[r²SCAN-L] C8H20AuF6N4P (C2/m), at 2 GPa (remark: doubtful: the k-points may have missed a band edge, or a crossing of bands): calculated minimum direct band gap = 3.666 eV
[HSE06+D3] monoclinic C10H9BrClNO2 (P2_1): calculated minimum direct band gap = 5.028 eV
[HSE06] Pb2ZnGe2O7 (P-421m): calculated minimum direct band gap = 3.588 eV
[HSE06] tetragonal SrTa2O6 (P4/mmm), +1% biaxial strain in the (001) plane: calculated minimum direct band gap = 4.172 eV, median optical transition energy = 9.398 eV, elastic strain energy = 3.707 meV per atom, direction-averaged in-plane stress σ_ip (positive for tension) = 4.564 GPa [measured: unstrained SrTa2O6 (orthorhombic, Pnma): band gap 4.4 eV]
[rev-vdW-DF2] MgHgTe2 (Pmn21), +1.5% uniaxial strain along [010]: calculated minimum direct band gap = 0.483 eV
[HSE06] monoclinic Li2Au2SeS (C2/m): calculated minimum direct band gap = 2.444 eV
[HSE06] In4AsPSb2 (I-4), +1.5% shear strain between [001] and [110]: calculated minimum direct band gap = 0.458 eV, elastic strain energy = 0.829 meV per atom, shear stress = 0.562 GPa
[HSE06] rhombohedral InSc2Al4N7 (R3m), -2% biaxial strain in the (0001) plane: calculated minimum direct band gap = 2.585 eV
[B1WC] monoclinic Si2C3 (C2/m), +2% uniaxial strain along [100], other dimensions held: calculated minimum direct band gap = 2.687 eV
[HSEsol] tetragonal TeI4 (I4_1/amd), +2.4% biaxial strain in the (001) plane, other dimensions held (remark: doubtful: the step to a band edge, which was taken from another method's bands, may not hold here): calculated minimum direct band gap = 2.607 eV
[HSE06] monoclinic Sn3Pb3S2Te4 (Pm), -1% uniaxial strain along [100]: calculated minimum direct band gap = 0.331 eV
[vdW-DF] In2TeSe (P3m1) (remark: doubtful: the gap is so narrow that the bands may be crossed or inverted): calculated minimum direct band gap = 0.032 eV
[HSE06] monoclinic LiCdInSe3 (Cm), +2% biaxial strain in the (010) plane: calculated minimum direct band gap = 1.902 eV, directional harmonic mean hole mass ⟨1/m_h*⟩⁻¹ = 0.464 m₀, elastic strain energy = 4.431 meV per atom, direction-averaged in-plane stress σ_ip (positive for tension) = 1.286 GPa
[HSE06] akimotoite (MgSiO3) (R-3), +1.5% biaxial strain in the (11-20) plane: calculated minimum direct band gap = 7.988 eV, median optical transition energy = 15.37 eV, elastic strain energy = 4.819 meV per atom, direction-averaged in-plane stress σ_ip (positive for tension) = 6.166 GPa [measured: unstrained MgSiO3 (enstatite, Pbca): band gap 8.8 eV (300 K, normal-incidence specular reflectance)]
[HSE06+D3(BJ)] C12H8AuN5O3 (C2): calculated minimum direct band gap = 2.388 eV, directional harmonic mean hole mass ⟨1/m_h*⟩⁻¹ = 1.611 m₀
[HSE06] tetragonal Sc5GaN6 (P4/mmm): calculated minimum direct band gap = 1.099 eV
[WC] α-cristobalite-like CO2: calculated minimum direct band gap = 6.757 eV
[LDA] tetragonal Zr2Pd2InAs (I-42d): calculated minimum direct band gap = 0.519 eV
[HSE06+D3(BJ)] trigonal Mg2Ga2S2Se3 (P-3m1): calculated minimum direct band gap = 1.882 eV, directional harmonic mean hole mass ⟨1/m_h*⟩⁻¹ = 0.532 m₀
[BLYP] cubic NaBaTiBiO6 (F-43m), -0.5% biaxial strain in the (001) plane: calculated minimum direct band gap = 0.864 eV
[HSE06] zircon-type YbAsO4, +3% uniaxial strain along [001], other dimensions held (remark: 4f levels left out): calculated minimum direct band gap = 5.706 eV, elastic strain energy = 11.07 meV per atom, applied uniaxial stress (σ > 0 for tension) = 9.385 GPa
[GW (G0W0@HSE06)] tetragonal Bi3S3O2 (I4/mmm), at 2 GPa: calculated minimum direct band gap = 0.879 eV
[r2SCAN] trigonal NaLiSc2S4 (P3m1): calculated minimum direct band gap = 2.624 eV
[PBEsol+D3(BJ)] tetragonal LiGaSe2 (P-4m2): calculated minimum direct band gap = 1.405 eV [measured: LiGaSe2 (Pna21): band gap 3.34 eV (single crystal, 298 K)]